{"compound": "trigonal Ga₂AlAs₃", "space_group": "P3m1, no. 156", "system": "biaxially strained by -0.8% in the (101̄0) plane", "method": "GGA-PBE", "energy relative to the unstrained structure [meV/atom]": 1.345, "mean in-plane stress (negative in compression) [GPa]": -1.111}
{"compound": "hexagonal Mg₁₄AgSb", "space_group": "P6̄m2, no. 187", "system": "+2% [0001] uniaxial strain", "method": "SevenNet-l3i5 (machine-learned potential)", "energy relative to the unstrained structure [meV/atom]": 0.612, "applied uniaxial stress (σ > 0 for tension) [GPa]": 0.466}
{"compound": "Ti2Pt2GeSi", "space_group": "P-4m2", "system": "-0.75% biaxial strain in the (001) plane", "method": "PW91", "energy relative to the unstrained structure [meV/atom]": 1.185, "mean in-plane stress (negative in compression) [GPa]": -1.434}
{"compound": "tetragonal AgCd₂CCl", "space_group": "P4/mmm, no. 123", "system": "under +0.75% shear between [100] and [001]", "method": "PBEsol+D3(BJ)", "energy relative to the unstrained structure [meV/atom]": 0.065, "shear stress σs [GPa]": 0.164}